First-principles data

orthorhombic MnCaBaTe₃ [Cmcm], (100) face, terminated by MnCaBaTe3 over MnCaBaTe3 by r2SCAN+rVV10 => surface energy σ 0.7 J/m²
fergusonite lutetium orthoniobate [C2/c], (110) face, terminated by LuO over O by r2SCAN => surface energy σ 1.3 J/m²
tetragonal AuLaSb₂ [P4/nmm], (001) face, terminated by half a plane of Sb over La by r2SCAN+rVV10 => surface energy σ 1.0 J/m²
tetragonal Al₈Si [I4/mmm], (110) face, terminated by 3 Al over Al₂Si by r2SCAN => surface energy σ 1.1 J/m²
zavaritskite (BiOF) [P4/nmm], (100) surface, ending in BiOF over BiOF by r2SCAN => surface energy σ 0.6 J/m²
monoclinic Zr₂Te [C2/m], (100) face, terminated by Te over Zr by r2SCAN+rVV10 => surface energy σ 1.0 J/m²
orthorhombic VO₂ (vanadium(IV) oxide) [Pbca], (010) face, terminated by O over V by r2SCAN => surface energy σ 1.0 J/m²
tetragonal Al₄GaAu₃Ca₂ [P4̄m2], (112) face, terminated by AuAl over Ca₂AuGaAl₂ by r2SCAN => surface energy σ 0.9 J/m²
orthorhombic CuDyEuS₃ [Pnma], (100) face, terminated by S over Dy and S by r2SCAN => surface energy σ 0.8 J/m²
BiScO3 [C2/c], (110) surface, ending in half a plane of Sc over O by r2SCAN => surface energy σ 1.1 J/m²
monoclinic Au₂PdNiBa₈ [P2/m], (010) face, terminated by half a plane of Ba₂Pd over Ba₂Au by r2SCAN => surface energy σ 0.5 J/m²
hexagonal PdGdSb [P6₃mc], (101̄0) face, terminated by PdSb over 2 Gd by r2SCAN => surface energy σ 1.2 J/m²
tetragonal Pd₂SrGe₂ [I4/mmm], (103) face, terminated by Pd over Ge by r2SCAN => surface energy σ 0.8 J/m²
rhombohedral RhBO₃ [R3̄c], (101̄4) face, terminated by O over RhBO by r2SCAN => surface energy σ 1.4 J/m²
rhombohedral ordered Ta₀.₅Nb₀.₅C [R3̄m], (101̄4) face, terminated by TaNbC₂ over TaNbC₂ by r2SCAN => surface energy σ 1.6 J/m²
monoclinic MgMo₂O₇ (magnesium dimolybdate) [P2₁/c], (100) face, terminated by O over O and Mo by r2SCAN => surface energy σ 0.5 J/m²
KCdGeAs2 [P-1], (110) surface, ending in Cd over As by r2SCAN+rVV10 => surface energy σ 0.4 J/m²
orthorhombic Sn₄Rh₂La [Pnma], (101) face, terminated by Rh over Sn, half a plane of Sn, half a plane of Sn, Sn, Rh, Rh and Rh by r2SCAN => surface energy σ 1.1 J/m²
stannite-type CZGeSe, (101) face, terminated by half a plane of Zn over Se by r2SCAN => surface energy σ 0.5 J/m²
monoclinic La₂Ca₃Si₄ [P2₁/c], (010) face, terminated by CaLa over Si by r2SCAN => surface energy σ 1.1 J/m²
rhombohedral Rh₃Er₂Si [R3̄m], (101̄1) face, terminated by half a plane of Rh over Er by r2SCAN => surface energy σ 1.8 J/m²
Cu2HfIn [Fm-3m], (110) surface, ending in Cu2HfIn over Cu2HfIn by r2SCAN => surface energy σ 1.6 J/m²
Nb12O29 [C2/m], (001) surface, ending in 2 O over O, 2 O and 3 Nb by r2SCAN => surface energy σ 0.6 J/m²
spinel MgIn2O4 [Fd-3m], (100) surface, ending in half a plane of Mg over In2O4 by r2SCAN => surface energy σ 1.2 J/m²
Ca5Ag2Ga [I4/mcm], (110) surface, ending in half a plane of Ca4Ag2 over Ag by r2SCAN => surface energy σ 0.8 J/m²
orthorhombic PtCe [Cmcm], (001) face, terminated by PtCe over PtCe by r2SCAN => surface energy σ 1.2 J/m²
tetragonal Cu₂SrAs₂ [I4/mmm], (001) face, terminated by half a plane of Sr over As by r2SCAN => surface energy σ 0.6 J/m²
triclinic Gd₂Si₂O₇ (gadolinium disilicate) [P1̄], (011̄) face, terminated by 3 O over O by r2SCAN => surface energy σ 1.1 J/m²
trigonal Ir₂CaBa₃O₉ [P3̄m1], (011̄2) face, terminated by half a plane of O over BaIr by r2SCAN => surface energy σ 1.0 J/m²
A15 IrTi₃, (100) face, terminated by half a plane of Ti₂Ir over Ti by r2SCAN => surface energy σ 2.2 J/m²
orthorhombic Sc₂SiS [Cmcm], (001) face, terminated by Sc₂SiS over Sc₂SiS by r2SCAN => surface energy σ 1.3 J/m²
spinel zinc indate [Fd3̄m], (111) face, terminated by half a plane of In over Zn by r2SCAN => surface energy σ 1.6 J/m²